Computed values

Calculations on a single molybdenum adatom at an A-type step, with its square microfacet, on Pd(111) with transition-state theory on r2SCAN+rVV10 with PBEsol's prefactor (remark: this method missed its lab check on barriers; the adatom is metastable, as it's lower once it enters or rearranges the surface; functionals disagree on its spin; the slab's magnetism may be an artefact; the prefactor is assumed, and may be tenfold off) yield a Γ_ex per path for step descent at 25 °C of 8.4e+09 s⁻¹, a Γ_ex per path for step descent at 100 °C of 3e+10 s⁻¹ and a Γ_ex per path for step descent at 250 °C of 1.2e+11 s⁻¹.

Calculations on a single antimony adatom at an A-type step, with its square microfacet, on Hf(0001) with transition-state theory on RPBE with PBEsol's prefactor (remark: the same calculation in r2SCAN+rVV10 missed its lab check on barriers; the slab's magnetism may be an artefact; the prefactor is assumed, and may be tenfold off) yield a Γ_ex per path for step descent at 25 °C of 44000 s⁻¹, a Γ_ex per path for step descent at 100 °C of 1.4e+06 s⁻¹, a Γ_ex per path for step descent at 250 °C of 7.1e+07 s⁻¹ and a Γ_ex per path for step descent at 400 °C of 6.3e+08 s⁻¹.